| formula | symmetry | case | theory | calculated energy gap [eV] | lab value |
|---|---|---|---|---|---|
| tetragonal Pt3Ag5 | P4/mmm, No. 123 | - | vdW-DF-cx | 0.00 | - |
| trigonal ordered Hg0.25Mg0.75Se0.75Te0.25 | P3m1, No. 156 | - | HSE06 | 1.29 | - |
| Ba2Rh2Zn | R-3m | +1.6% biaxial strain in the (10-10) plane | mBEEF | 0.00 | - |
| orthorhombic ordered In0.25Ga0.75P0.5Sb0.5 | Cmm2, No. 35 | Cmm2 atomic arrangement | LDA | 0.00 | - |
| hexagonal Li2NbVS4 | P-6m2, No. 187 | - | PBEsol+DMFT | 0.25 | - |
| trigonal TiVS2 | P-31m, No. 162 | - | PBEsol | 0.00 | - |
| Mg2CdHgTe4 | I-4 | +3% biaxial strain in the (001) plane | TASK | 2.11 | - |
| Na4Ga3Ge | Pmm2 | - | LDA | 0.00 | - |
| hexagonal SiAs2O7 | P6_3/m, No. 176 | - | HSE06 | 5.34 | - |
| AlB6P7 | R3 | - | r2SCAN | 1.50 | - |
| monoclinic GaB4AsSb4 | Cm, No. 8 | - | HSE06 | 0.54 | - |
| TaReTe4 | Pmmn | - | HSEsol | 0.95 | - |
| monoclinic Ni3AgSn2Sb | Cm, No. 8 | external pressure of 4 GPa | r2SCAN | 0.00 | - |
| rhombohedral Cd2Ga2O5 | R3m, No. 160 | at the lattice parameters of Cd2In2O5 | HSE06 | 1.20 | - |
| triclinic C16H10ZnN4O2 | P-1, No. 2 | - | PBE0 | 4.20 | - |
| hexagonal ordered GaSb0.5As0.5 | P-6m2, No. 187 | at the lattice parameters of Al2SbAs | HSE06 | 0.00 | unstrained GaSb0.5As0.5 (alloy, F-43m): band gap 0.81 eV |
| cubic CsSbN2 | Fd-3m, No. 227 | external pressure of 4 GPa | HSE06 | 1.95 | - |
| rhombohedral Mn2CrGeS6 | R3, No. 146 | [0001] axis strained uniaxially by +3% | HSE06 | 0.00 | - |
| monoclinic BaSbAs | P2_1/m, No. 11 | [001] axis strained uniaxially by -0.5% | OFR2 | 0.00 | - |
| tetragonal LiZrPdAl | P4/nmm, No. 129 | - | HSEsol | 0.00 | - |
| rhombohedral Li2AgAsI6 | R-3, No. 148 | - | PBE0 | 3.13 | - |
| orthorhombic lead monoxide | Amm2, No. 38 | - | B1WC | 2.16 | PbO (tetragonal, P4/nmm): band gap 1.9 eV (indirect) |
| trigonal Sr2SH2 | P-3m1, No. 164 | +6.75% shear deformation between [1-100] and [0001] | vdW-DF-cx | 1.84 | - |
| MgHg2Be2Te5 | Imm2 | - | r2SCANh | 1.43 | - |
| TiRuAl | Amm2 | +3% uniaxial strain along [001] | r2SCAN | 0.00 | - |
| cubic Sr2ZrTaO6 | Fm-3m, No. 225 | [110] axis strained uniaxially by -0.5% | HSE12s | 0.00 | - |
| cubic zinc(II) oxide | F-43m, No. 216 | +2.25% shear deformation between [110] and [001] | LMBJ | 2.66 | unstrained ZnO (zinc blende, F-43m): band gap 3.27 eV |
| orthorhombic silver metasilicate | P2_12_12_1, No. 19 | - | r2SCAN | 0.99 | - |
| In3GaPAs3 | Cm | +2% biaxial strain in the (001) plane | HSE06 | 0.40 | - |
| rhombohedral ordered Sc0.4Al0.4Ga0.2N | R-3m, No. 166 | - | MS0 | 1.74 | - |
| La2WO6 | Pmn21 | -0.75% biaxial strain in the (001) plane | TASK | 3.83 | - |
| rhombohedral Ga4B3As7 | R3, No. 146 | - | HSE06 | 1.81 | - |